G0W0 from r2SCAN+U with spin-orbit coupling gives Ta2VO6 [P42/mnm] (start: r²SCAN+U) a band gap by G0W0 from r2SCAN+U with spin-orbit coupling of 1.00 eV and a splitting of the conduction edge between the spins by G0W0 from r2SCAN+U with spin-orbit coupling of 0.00 eV.